First-principles data

Calculations on rock-salt GaN (Fm-3m) with revPBE (remark: doubtful: it includes the strain energy of another functional's geometry) yield a relative energy vs. the wurtzite polymorph of 487.1 meV atom⁻¹.